V_O + F near the interface of a-SiO<sub>2</sub> on a-InGaZnO<sub>4</sub> (model 2), distance from interface 1 into the amorphous SiO<sub>2</sub>: 0.4 Å / HISS (remark: one site in one model; includes a wider rearrangement of the stack; not checked against measurements) / binding energy E<sub>b</sub> referenced to an isolated F atom, positive for a bound state, with the defect charge unchanged at +1: 6.97 eV / binding energy E<sub>b</sub> referenced to an isolated F atom, positive for a bound state, with the defect charge unchanged at 0: 3.58 eV / binding energy with respect to atomic F (positive = exothermic binding) at E<sub>F</sub> = E<sub>V</sub> of amorphous InGaZnO<sub>4</sub>: 4.71 eV / E<sub>bind</sub> of F (isolated-atom reference, positive = stable against loss of the atom), E<sub>F</sub> at mid-gap of amorphous InGaZnO<sub>4</sub>: 6.49 eV / E<sub>b</sub>(F) at E<sub>F</sub> = E<sub>C</sub> of a-InGaZnO<sub>4</sub> (vs. free F atom, E<sub>b</sub> > 0 means bound): 5.38 eV